Within rev-vdW-DF2, Si-terminated IrSi(011) slab (axes b < a < c) carrying adsorbed Ir(CH2CHCH2)(CH2CCH2) is found to have a shortest bond from adsorbate Ir to surface Si of 2.40 Å, a shortest bond from adsorbate Ir to surface Ir of 2.72 Å, a shortest bond from adsorbate C to surface Si of 1.91 Å, a shortest bond from adsorbate C to surface Ir of 2.16 Å, a longest Ir-C bond length within the adsorbate of 2.19 Å and a longest C-C bond length within the adsorbate of 1.53 Å. IrF adsorbed on Ir(111) already carrying 16.5 Si adatoms per square nanometre (simulation cell of 1.03 nm² in the surface plane) was studied in rev-vdW-DF2 (remark: the surface itself rearranges; the layer rearranges into a lower form than its reference; the layer is metastable), where its shortest bond from adsorbate Ir to surface Si equals 2.27 Å, its shortest bond from adsorbate Ir to surface Ir equals 3.07 Å and its Ir-F bond length within the adsorbate equals 1.92 Å.